Calculated properties

We ran HSE06 on Br_O in bixbyite indium oxide (charge +2, spin 1/2, about C1 symmetry, nucleus: In with 6 O at 2.08 to 2.30 Å, 2.3 Å from the atom with the most spin) (remark: the isotropic part lacks core polarization) and found that its isotropic part of the ¹¹⁵In hyperfine interaction is -217 MHz and its ¹¹⁵In dipolar hyperfine coupling T (A∥ = A_iso + 2T) is 6.47 MHz.
When the band of the rock of CH3 bonded to C (mixed with the bend of CH bonded to two C and N; C-C stretch of CH3 bonded to C; the 2nd highest in wavenumber of 8 such; 4 modes per cell) at the reacting site after the step SiH3(NiPr2) → SiH3* + NiPr2* on bare Mo(110) (1.1 nm² cell) is calculated with r2SCAN+rVV10 (remark: not checked against measurements; the product may have lower forms), the IR intensity per cell with the field normal to the surface is 0.1 km/mol.
We ran PBEsol on HSE06 geometries on B_Si-V_O in hafnon (hafnium silicate) (charge 0, spin 1/2, about Cs symmetry, nucleus: Si with 4 O at 1.62 to 1.63 Å, 3.6 Å from the atom with the most spin) and found that its spin density integrated over the atom's Voronoi cell is 0.004 electrons.
When the CHCHCH adsorbate on Rh(100) is calculated with rev-vdW-DF2, the closest C(ads)–Rh(surf) contact is 2.02 Å, the C–H bond distance in the adsorbate is 1.10 Å and the d(C–C) in the adsorbate is 1.43 Å.
We ran B3LYP-D4/C-PCM on the fifth transition state in the aqueous cleavage of the Si-N bond of Si(NH2)3-NH2 (a cluster model of silicon nitride) by H3PO4 with H3O⁺ (3 further explicit waters, etchant at 1 mol/L, its parts already together, associative path; at this point: Si-N breaks) and found that its abs(ν_imag) is 146 cm-1.
When In0.5Ga0.5As(110) + 1.4 Cl/nm² (adsorbed on the bare surface) (in-plane supercell area: 1.46 nm2) is calculated with r2SCAN+rVV10 (remark: a rebuilt layer, which a real surface needn't reach; the alloy is an ordered stand-in; this method missed its lab check on level shifts), the highest occupied state of the slab's upper half relative to the vacuum level is -5.48 eV and the E_LUMO − E_vac for the upper half of the slab is -4.32 eV.
When gaseous SiMe3(OH) (name: hydroxytrimethylsilane) is calculated with G0W0@ωB97X-D3(BJ)//ωB97X-D3(BJ) (remark: not checked against measurements), the electron binding energy of occupied level 10, numbered downward from the highest with degenerate levels taken together is 22.1 eV, the electron binding energy of occupied level 11, numbered downward from the highest with degenerate levels taken together is 23.0 eV and the electron binding energy of occupied level 12, numbered downward from the highest with degenerate levels taken together is 31.0 eV.
We ran harmonic transition-state theory on optB88-vdW//rev-vdW-DF2 on Cl transfer from adsorbed SiCl3I to the Si/Ti-terminated C54-TiSi2(131) surface (unit cell with a < b < c) to give SiCl2I* and Cl* (remark: the same calculation in rev-vdW-DF2 missed its lab check on barriers; an adsorbate has partly split; it probably has a faster way to split; further bonds break past the saddle) and found that its decadic logarithm of the forward rate coefficient in s⁻¹ at 200 °C is 10.6, its decadic logarithm of the forward rate coefficient in s⁻¹ at 300 °C is 11.0 and its decadic logarithm of the forward rate coefficient in s⁻¹ at 400 °C is 11.2.
We ran HSE06 ΔSCF on a Si atom (bonded to 3 O at 1.60 to 1.65 Å and 1 Cl at 2.01 Å; bonded to the added Cl; 4.6 Å into the amorphous SiO2 from the interface at the Si face (0001) of 4H-SiC) at a Si dangling bond (backed by three O) with added Cl (charge 0; 5.0 Å into the amorphous SiO2 from the interface at the Si face (0001) of 4H-SiC) in a stack of SiO2 on the {0001} faces of 4H-SiC (remark: atoms' shifts narrowly missed their lab check; one small model of the interface; the frozen core made Si's shifts 12% too large in test molecules; includes this model's interface dipole) and found that its Si 2p BE shift (reference: mean peak position inside defect-free 4H-SiC) is 2.50 eV.
We ran HSE06//r2SCAN+rVV10 on the reaction 1/2 Cl2(g) → Cl(surface) on GaN(10-10) + 12.2 Cl/nm² (adsorbed on the bare surface) (in-plane supercell area: 0.99 nm2) (remark: not checked against measurements; a rebuilt layer, which a real surface needn't reach) and found that its integral reaction energy at this coverage, averaged from zero coverage is -1.22 eV and its mean ΔE_rxn from 8.1 nm⁻² up to this coverage is -0.80 eV.
When vacancy-mediated iron diffusion in rhodium silicide (RhSi) (Pnma) (Rh-substitutional, in a pair with V_Rh, axes chosen so that c > a > b, rich limits at Δμ_i = 0 or zero vacancy formation energy, whichever is reached first, without other compounds) is calculated with PBEsol on r2SCAN geometries (remark: the same calculation in r2SCAN missed its lab check; an upper bound; diffusion in real samples may be far faster), the activation energy of diffusion with equilibrium vacancies, Rh-rich is 5.55 eV and the activation energy of diffusion with equilibrium vacancies, Si-rich is 3.78 eV.
We ran rev-vdW-DF2//r2SCAN+rVV10 on the reaction Ga(tfac)2* + F* + Htfac(g) → Ga(tfac)3* + HF(g) (tfac = trifluoroacetylacetonate) at a top Ga atom (originally bonded to 3 F and 2 O) on fluorinated β-Ga2O3(010), with 11.6 F per nm² (1.37 nm² cell) (remark: not checked against measurements; a state may be metastable; crowded by its periodic images; the surface is metastable, as it has a lower form) and found that its reaction energy for uptake of the ligand is 0.50 eV.